ZrNbGa (space group I4/mmm), (100) surface, 5.7 Å film
functional: DFT (PBEsol)
surface energy: 2.4 J/m2

RhZnSn (space group F-43m), (110) surface plane, 10.7 Å film
functional: DFT (PBEsol)
surface energy: 1.2 J/m2